{"formula": "Mo2PtC", "sg": "P-3m1", "case": "(10-10) surface, 5.0 Å film", "xc": "DFT-HSE06", "work function φ [eV]": 4.3}
{"formula": "Pd₃Ag₂Sn", "sg": "No. 10", "case": "(001) surface plane, 6.9 Å thick", "xc": "rev-vdW-DF2", "work function φ [eV]": 4.8}
{"formula": "ScHfGe₄", "sg": "No. 38", "case": "(010) surface plane, 7.6 Å thick", "xc": "r2SCAN-L", "work function φ [eV]": 4.4}
{"formula": "ordered TaW₀.₅Mo₀.₅", "sg": "No. 123", "case": "(110) surface plane, 4.5 Å thick", "xc": "BEEF-vdW", "work function φ [eV]": 4.8}
{"formula": "CrPt₅", "sg": "No. 65", "case": "(010) surface plane, 17.5 Å thick", "xc": "DFT-HSE06", "remark": "doubtful", "work function φ [eV]": 5.3}
{"formula": "Sc₃Ir₂Cu", "sg": "No. 65", "case": "(100) surface plane, 4.6 Å thick", "xc": "DFT-PBEsol", "work function φ [eV]": 3.4}
{"formula": "SrMgPd₄Sn₂", "sg": "No. 166", "case": "(112̄0) surface plane, 6.8 Å thick", "xc": "r2SCAN+D3(BJ)-ATM", "work function φ [eV]": 3.9}
{"formula": "Ba₂Y₂Ge₂O", "sg": "No. 139", "case": "(100) surface plane, 9.3 Å thick", "xc": "r2SCAN+D3(BJ)", "work function φ [eV]": 2.2}